Calculated properties

According to r2SCAN+rVV10, the reaction O-Zr(NMe2)2(OH)* + H2O → O-Zr(NMe2)(OH)2* + HNMe2 (co-reactant's ligand exchange; following O-H* + Zr(NMe2)4 → O-Zr(NMe2)3* + HNMe2 and then O-Zr(NMe2)3* + H2O → O-Zr(NMe2)2(OH)* + HNMe2; the grafted Zr is bonded to one O and one OH of the surface) on α-cristobalite SiO2(101) surface with 4.9 single silanol groups/nm² (periodic cell with a 1.63 nm² cross section) has a newly formed Zr–O bond distance in the final state of 2.00 angstrom. According to r2SCAN+rVV10, the reaction O-ZrCl3* + H2O → O-ZrCl2(OH)* + HCl (co-reactant's ligand exchange; following O-H* + ZrCl4 → O-ZrCl3* + HCl; the grafted Zr is bonded to one O and two OH of the surface) on hydroxylated α-Al2O3(0001) (15.3 bridging OH nm⁻²) (periodic cell with a 1.37 nm² cross section) has a newly formed Zr–O bond distance in the final state of 1.98 angstrom.